First-principles data

## ScHfIrCo [F-43m], (110) surface, 9.0 Å thick film
DFT-HSE06 results
work function φ: 4.14 eV

## YRu2 [P6_3/mmc], (10-10) surface, 13.5 Å thick film
DFT-HSE06 results
work function φ: 2.93 eV

## Sc4HfPd5 [P4/mmm], (101) surface, 12.8 Å film
DFT-HSE06 results
work function φ: 3.68 eV

## BaFeCoP2 [I-4m2], (100) surface, 3.7 Å thick film
DFT-r2SCAN results
remark: doubtful
work function φ: 4.16 eV

## CaCuBi [P4/nmm], (100) surface, 11.3 Å film
TM results
work function φ: 3.22 eV

## purple gold (AuAl2), (311) surface, 9.1 Å thick film
r2SCAN+SOC results
work function φ: 4.69 eV

## Cu8P [I4/mmm], (100) surface, 3.8 Å thick film
r2SCAN+D3(BJ) results
remark: doubtful
work function φ: 4.19 eV

## CaIn3Bi2 [C2/c], (001) surface, 17.9 Å film
DFT-r2SCAN results
remark: doubtful: the cells may differ in a second way, such as a distortion that only some of them made, so their differences needn't come from the stated change
work function φ: 3.97 eV

## Ag2Cu5 [R-3m], (11-20) surface, 6.7 Å film
DFT (LDA) results
work function φ: 4.71 eV

## MgPtIn [I4mm], (100) surface, 15.6 Å thick film
r2SCAN+SOC results
work function φ: 3.93 eV

## Rh2Sn3 [P6_3/mmc], (11-20) surface, 8.3 Å thick film
DFT-PBEsol results
work function φ: 4.52 eV

## ScZrIn [P6_3/mmc], (10-10) surface, 4.3 Å thick film
DFT-r2SCAN results
work function φ: 3.47 eV